Calculated properties

compound  symmetry  system  theory  remark  result
C diffusing along the Σ11 (113)[1-10] STGB of fcc Ir  -  -  RPBE  the same calculation in r2SCAN missed its lab check  segregation energy from its most stable site in bulk Ir (negative if bound) -0.50 eV
Mo(PhMe) adsorbed on Mo(110) precovered with 9.1 O per nm²  -  in-plane cell area 1.75 nm²  optB88-vdW//rev-vdW-DF2  the same calculation in rev-vdW-DF2 missed its lab check on clean surfaces; an adsorbate's ring lies on the surface, and has nearly left its metal; the clean surface was searched harder than the layer; the clean surface's cell may differ in width; it binds differently on the clean surface  change in adsorption energy from the clean surface (positive if weaker) 0.41 eV
zinc-blende BP  -  interstitial C atom (C_i), charge state q = 0  PBEsol (partly with r²SCAN force constants) + T-matrix and Boltzmann transport  the same calculation in r2SCAN missed its lab check; rough, as it's largely extrapolated to long waves; from a small supercell, whose images affect the defect strongly; the force constants are rough  lattice thermal conductivity at 300 K (1e21 defects/cm³) 33.0 W/(m K)
In-Zn-O in the amorphous phase (In:Zn at. ratio 2:1)  -  In atom (bonded to 6 O at 2.09 to 2.34 Å), sample 6, generated by quenching, no defect introduced  r²SCAN with semicore states  such values missed their lab check, which had only other elements; a learned potential made the glass  quadrupole coupling C_Q of ¹¹⁵In -159 MHz
In-Ga-O in the amorphous phase (In:Ga at. ratio 1:5)  -  O atom (bonded to 3 Ga; 2.69 Å from the defect) at an O vacancy holding two H (charge 0; as two H on metals; the missing O was bonded to 1 In and 2 Ga; nearest metals Ga at 2.0 Å, In at 2.0 Å, Ga at 2.4 Å, Ga at 3.0 Å and Ga at 3.2 Å)  LAK on r²SCAN geometries  such values missed their lab check; a learned potential made the glass  quadrupole coupling C_Q of ¹⁷O 5.14 MHz
•C≡Si_3 centre near the polar-face 4H-SiC/SiO2 interface  -  0.8 Å into the 4H-SiC from interface 2, the C face, (000-1), of 4H-SiC against SiO2, total charge 0, reaction: C-H + HCl → C-Cl + H2  r²SCAN+rVV10  one path at one site in one model; an end point may not be fully relaxed; the reactants have a lower arrangement; the products have a lower arrangement; not checked against measurements  reaction energy (final less initial state) 4.44 eV
C2(ads) → 2 C(ads) on NiAl(100) (Al termination)  -  -  harmonic transition-state theory on optB88-vdW//rev-vdW-DF2  the same calculation in rev-vdW-DF2 missed its lab check on barriers; the saddle has no imaginary mode on a rigid slab  log10 of the forward rate constant in s⁻¹ (200 °C) -8.9; log10 of the forward rate constant in s⁻¹ (300 °C) -5.0; log10 of the forward rate constant in s⁻¹ (400 °C) -2.3; log10 of the backward rate constant in s⁻¹ (300 °C, per site at unit coverages) -14.8
elementary step CH3C(O)2CHC(C)O* + * → CH3C(O)2CHCO* + C* on Rh(100)  -  -  harmonic transition-state theory on optB88-vdW//rev-vdW-DF2  the same calculation in rev-vdW-DF2 missed its lab check on barriers  log10 of the forward rate constant in s⁻¹ (200 °C) 4.6; log10 of the forward rate constant in s⁻¹ (300 °C) 6.1; log10 of the forward rate constant in s⁻¹ (400 °C) 7.3; log10 of the backward rate constant in s⁻¹ (300 °C, per site at unit coverages) -2.5
single CH4 molecule on a free-standing h-BN monolayer with a pore formed by removing one six-membered ring and passivating each of the 6 edge atoms with one H  -  permeation TS  r²SCAN+rVV10  -  widening of the opening (mean in-plane move of the nearest H atoms away from the guest) 0.06 Å; widening of the opening (mean in-plane move of the nearest B atoms away from the guest) 0.14 Å
Ni2Si  Pnma  interstitial Re atom (Re_i)  RPBE on r²SCAN geometries  not checked against measurements; it pushes an atom of Ni off its site  solution energy (against bulk Re) 3.61 eV
wurtzite-phase Al0.67Sc0.33N(0001) layer between two tungsten (110) contacts held at the same potential  -  8 cation planes thick, ordered alloy with zigzag chains of the rarer cation, bcc W strained to fit the film, abrupt single-domain model, with 1/3 N added for each outermost cation at its top interface, polarized away from the top interface, at the interface that the polarization points away from  r²SCAN+rVV10  not checked against measurements  distance from the film's outermost cations to the electrode's first plane 2.72 Å; buckling of the electrode's first plane 0.82 Å; Bader charge of the nearer half of the electrode 7.83 e/nm²; mean Bader charge of the film's outermost N -1.85 e; greatest height of the film's N beyond its outermost cations 2.80 Å
H2* dissociation to 2 H* on CO/Ru(0001) at a coverage of 5.9 CO/nm²  -  in-plane cell area 1.02 nm²  harmonic transition-state theory on r²SCAN+rVV10//rev-vdW-DF2  the same calculation in rev-vdW-DF2 missed its lab check on clean surfaces' barriers  log10 of the backward rate constant in s⁻¹ (300 °C, per site at unit coverages) 7.0; log10 of the reaction probability per collision from the gas (300 °C, if the layer doesn't block it) 0.0